First-principles data

An O atom (bonded to 3 In and 1 Ga; 2.78 Å from the defect) at an O vacancy holding two H (charge 0; as two H on metals; the missing O was bonded to 2 In and 1 Ga; nearest metals Ga at 1.8 Å, In at 2.3 Å, Zn at 2.8 Å, In at 2.9 Å and Zn at 3.5 Å) in a-InGaZnO4 (cooling rate 270 K/ps) was studied in DFT-r2SCAN (remark: such values missed their lab check; a learned potential made the glass; includes a lasting rearrangement of the glass), where its ¹⁷O quadrupole coupling constant (C_Q) equals 2.79 MHz and its electric field gradient asymmetry parameter equals 0.31. An O atom (bonded to 1 In and 2 Ga; 3.83 Å from the defect) at an O vacancy holding one H (charge +1; as H on metal; the missing O was bonded to 2 Ga and 1 Zn; nearest metals Ga at 1.9 Å, Zn at 1.9 Å, Ga at 2.4 Å, Ga at 2.4 Å and Ga at 3.4 Å) in amorphous In-Ga-Zn-O (In:Ga:Zn = 2:1:1) was studied in DFT-r2SCAN (remark: such values missed their lab check; a learned potential made the glass; the sign means little, as η is near 1), where its ¹⁷O quadrupole coupling constant (C_Q) equals -4.59 MHz and its electric field gradient asymmetry parameter equals 1. Within DFT-r2SCAN, an O atom (bonded to 2 In and 1 Ga at 1.88 to 2.13 Å) in amorphous In-Ga-Zn-O (In:Ga:Zn = 3:1:2) (quenched structure 7, no defects) (remark: such values missed their lab check; a learned potential made the glass) is found to have a ¹⁷O quadrupole coupling constant (C_Q) of 3.31 MHz and an electric field gradient asymmetry parameter of 0.35. Within HSE06 on r2SCAN geometries, an O atom (bonded to 4 In at 2.13 to 2.31 Å) in glassy In2O3 (quenched structure 4, no defects) (remark: such values missed their lab check; a learned potential made the glass) is found to have a ¹⁷O quadrupole coupling constant (C_Q) of 1.99 MHz.